First-principles data

- Cl-atom loss on electron ionization of gaseous SiHFClI (products: SiHFI⁺ + Cl + 2 e⁻): CCSD(T)//ωB97X-D3(BJ) (remark: not checked against measurements) thermochemical threshold energy at 0 K 12.43 eV
- gas-phase dissociative electron attachment e⁻ + GeCl3(SMe) → GeCl2(SMe)⁻ + Cl: PBE0-D3(BJ)//ωB97X-D3(BJ) (remark: not checked against measurements) thermochemical threshold energy at 0 K 0.48 eV
- the gas-phase dissociative ionization e⁻ + InMe(NCO) → InMe⁺ + NCO + 2 e⁻: CCSD(T)//ωB97X-D3(BJ) (remark: not checked against measurements) thermochemical threshold energy at 0 K 10.00 eV
- dissociative electron capture by Al(GeH₃)Cl₂ in the gas phase giving AlCl₂ + GeH₃⁻: PBE0-D3(BJ)//ωB97X-D3(BJ) (remark: not checked against measurements) thermochemical threshold energy at 0 K 1.30 eV
- gas-phase dissociative ionization e⁻ + ZnMe(GeH3) → ZnMe⁺ + GeH3 + 2 e⁻: ωB97M-V//ωB97X-D3(BJ) (remark: not checked against measurements) thermochemical threshold energy at 0 K 10.15 eV
- gas-phase dissociative electron attachment e⁻ + GeH2Et → GeH2 + C2H5⁻: r2SCAN-D4//ωB97X-D3(BJ) (remark: not checked against measurements) thermochemical threshold energy at 0 K 2.45 eV
- the gas-phase dissociative electron attachment e⁻ + YH(vinyl)2 → Y(vinyl)2⁻ + H: ωB97M-V//ωB97X-D3(BJ) (remark: not checked against measurements) thermochemical threshold energy at 0 K 2.50 eV
- the gas-phase dissociative electron attachment e⁻ + Si(NCO)3 → Si(NCO)2 + NCO⁻: ωB97M-V//ωB97X-D3(BJ) (remark: not checked against measurements) thermochemical threshold energy at 0 K -0.39 eV
- F-atom loss on electron ionization of gaseous COF₂ (products: FCO⁺ + F + 2 e⁻): B2GP-PLYP-D3(BJ)//ωB97X-D3(BJ) (remark: not checked against measurements) thermochemical threshold energy at 0 K 14.45 eV
- the gas-phase dissociative ionization e⁻ + WO2H → W(O)H⁺ + O + 2 e⁻: ωB97M-V//ωB97X-D3(BJ) (remark: not checked against measurements) thermochemical threshold energy at 0 K 15.15 eV
- the gas-phase dissociative electron attachment e⁻ + SnClBr3 → SnClBr2 + Br⁻: r2SCAN-D4//ωB97X-D3(BJ) (remark: not checked against measurements) thermochemical threshold energy at 0 K -0.41 eV
- the gas-phase dissociative ionization e⁻ + CrF3 → CrF2 + F⁺ + 2 e⁻: r2SCAN-D4//ωB97X-D3(BJ) (remark: not checked against measurements) thermochemical threshold energy at 0 K 22.38 eV
- gas-phase dissociative ionization e⁻ + SnCl2(NMe2)2 → SnCl2(NMe2)⁺ + NMe2 + 2 e⁻: PBE0-D3(BJ)//ωB97X-D3(BJ) (remark: not checked against measurements) thermochemical threshold energy at 0 K 9.97 eV
- GeH(OH) + H⁻ channel of DEA to gaseous GeH₂(OH): r2SCAN-D4//ωB97X-D3(BJ) (remark: not checked against measurements) thermochemical threshold energy at 0 K 1.25 eV
- gas-phase dissociative electron attachment e⁻ + ZnMe(NSi2H6) → Zn(NSi2H6)⁻ + CH3: ωB97M-V//ωB97X-D3(BJ) (remark: not checked against measurements) thermochemical threshold energy at 0 K 1.16 eV
- the gas-phase dissociative ionization e⁻ + CrO2Cl → CrO2 + Cl⁺ + 2 e⁻: CCSD(T)//ωB97X-D3(BJ) (remark: not checked against measurements; some of this molecule's thresholds have a large triples correction; spin-contaminated) thermochemical threshold energy at 0 K 16.59 eV
- gas-phase ion-pair formation e⁻ + SnH3Me → SnH3⁺ + CH3⁻ + e⁻: B2GP-PLYP-D3(BJ)//ωB97X-D3(BJ) (remark: not checked against measurements) thermochemical threshold energy at 0 K 10.49 eV
- gas-phase dissociative ionization e⁻ + CH2FCH=CH2 → C2H3 + CH2F⁺ + 2 e⁻, parent molecule: 3-fluoropropene: PBE0-D3(BJ)//ωB97X-D3(BJ) thermochemical threshold energy at 0 K 13.38 eV
- gas-phase dissociative ionization e⁻ + SiEt(NMe2)2 → Si(NMe2)2 + C2H5⁺ + 2 e⁻: B2GP-PLYP-D3(BJ)//ωB97X-D3(BJ) (remark: not checked against measurements) thermochemical threshold energy at 0 K 9.64 eV
- the gas-phase dissociative ionization e⁻ + (CH2SiH3)2 → SiH3CHCH2SiH3⁺ + H + 2 e⁻, parent molecule: 1,4-disilabutane: r2SCAN-D4//ωB97X-D3(BJ) (remark: not checked against measurements) thermochemical threshold energy at 0 K 10.93 eV
- gas-phase reaction e + W(CO)₅(PH₃) → PH₃⁺ + W(CO)₅ + 2e: ωB97M-V//ωB97X-D3(BJ) (remark: not checked against measurements) thermochemical threshold energy at 0 K 11.49 eV
- the gas-phase dissociative ionization e⁻ + GeHF → GeH⁺ + F + 2 e⁻: r2SCAN-D4//ωB97X-D3(BJ) (remark: not checked against measurements) thermochemical threshold energy at 0 K 13.27 eV
- gas-phase ion-pair formation e⁻ + TiF4(NCMe) → TiF4⁻ + MeCN⁺ + e⁻, NCMe: acetonitrile: PBE0-D3(BJ)//ωB97X-D3(BJ) (remark: not checked against measurements) thermochemical threshold energy at 0 K 10.72 eV
- electron-impact fragmentation of VI₃ gas into the cation VI₂⁺ and the atomic anion I⁻: r2SCAN-D4//ωB97X-D3(BJ) (remark: not checked against measurements) thermochemical threshold energy at 0 K 7.60 eV
- the gas-phase dissociative electron attachment e⁻ + OsI3 → OsI2⁻ + I: ωB97M-V//ωB97X-D3(BJ) (remark: not checked against measurements) thermochemical threshold energy at 0 K -1.09 eV
- gas-phase ion-pair formation e⁻ + SiCp → Si⁺ + Cp⁻ + e⁻: B2GP-PLYP-D3(BJ)//ωB97X-D3(BJ) (remark: not checked against measurements) thermochemical threshold energy at 0 K 9.22 eV
- gas-phase dissociative ionization e⁻ + GeMe2Br → GeMeBr + CH3⁺ + 2 e⁻: B2GP-PLYP-D3(BJ)//ωB97X-D3(BJ) (remark: not checked against measurements) thermochemical threshold energy at 0 K 11.48 eV
- the gas-phase dissociative electron attachment e⁻ + AuMe(N2) → Au(N2)⁻ + CH3: PBE0-D3(BJ)//ωB97X-D3(BJ) (remark: not checked against measurements) thermochemical threshold energy at 0 K 1.12 eV
- gas-phase dissociative ionization e⁻ + Zr(NH2)(NMe2) → Zr(NH2)⁺ + NMe2 + 2 e⁻: ωB97M-V//ωB97X-D3(BJ) (remark: not checked against measurements; a ground state's spin is unsure; spin-contaminated) thermochemical threshold energy at 0 K 9.78 eV
- gas-phase electron-impact dissociative ionization e + Ir(SiH₃)(CO)₄ → Ir(CO)₄⁺ + SiH₃ + 2e: PBE0-D3(BJ)//ωB97X-D3(BJ) (remark: not checked against measurements) thermochemical threshold energy at 0 K 9.81 eV
- the gas-phase dissociative ionization e⁻ + RuO2(OH) → RuO(OH) + O⁺ + 2 e⁻: ωB97M-V//ωB97X-D3(BJ) (remark: not checked against measurements; a ground state's spin is unsure) thermochemical threshold energy at 0 K 18.16 eV
- the gas-phase dissociative ionization e⁻ + FeCl2(CO)2 → FeCl(CO)2 + Cl⁺ + 2 e⁻: ωB97M-V//ωB97X-D3(BJ) (remark: not checked against measurements; a ground state's spin is unsure) thermochemical threshold energy at 0 K 16.46 eV